the reaction CH2C(C)CCHCHC(C)CCHO* → CCHCHC(C)CCHO* + CH2CC* on Ru(0001) was studied in harmonic transition-state theory on rev-vdW-DF2 (remark: this method missed its lab check on barriers), where its log10 of the forward rate coefficient in s⁻¹ at 200 °C equals 6.1, its log10 of the forward rate coefficient in s⁻¹ at 300 °C equals 7.4, its log10 of the forward rate coefficient in s⁻¹ at 400 °C equals 8.4 and its log10(k_rev/s⁻¹) at 300 °C, per site at unit coverages equals 3.8. Within harmonic transition-state theory on optB88-vdW//rev-vdW-DF2, HCOOH(ads) → COOH(ads) + H(ads) on the Mo(111) surface (remark: the same calculation in rev-vdW-DF2 missed its lab check on barriers) is found to have a log10 of the forward rate coefficient in s⁻¹ at 200 °C of 9.0, a log10 of the forward rate coefficient in s⁻¹ at 300 °C of 9.7, a log10 of the forward rate coefficient in s⁻¹ at 400 °C of 10.2, a log10(k_rev/s⁻¹) at 300 °C, per site at unit coverages of 5.9 and a log10 of the probability of reaction per surface impingement from the gas at 300 °C of 0.0. Within harmonic transition-state theory on RPBE//rev-vdW-DF2, the reaction Rh(hfac)(CO)2* + O* → Rh(hfac)(CO)* + CO2* on Rh(211) (hfac: hexafluoroacetylacetonate) (remark: the saddle is only one stage's, and another may be higher; DFT didn't follow the whole path) is found to have a log10 of the forward rate constant in s⁻¹ at 200 °C, per site at unit coverages of -6.2, a log10 of the forward rate constant in s⁻¹ at 300 °C, per site at unit coverages of -3.0, a log10 of the forward rate constant in s⁻¹ at 400 °C, per site at unit coverages of -0.8 and a log10(k_rev/s⁻¹) at 300 °C, per site at unit coverages of 1.7. CH2CHCH(CH2)O(ads) → CH2CH(O)CHCH(ads) + H(ads) on the Ir(111) surface was studied in harmonic transition-state theory on rev-vdW-DF2 (remark: this method missed its lab check on barriers), where its log10 of the forward rate coefficient in s⁻¹ at 200 °C equals 8.4, its log10 of the forward rate coefficient in s⁻¹ at 300 °C equals 9.2, its log10 of the forward rate coefficient in s⁻¹ at 400 °C equals 9.8 and its log10(k_rev/s⁻¹) at 300 °C, per site at unit coverages equals 8.4.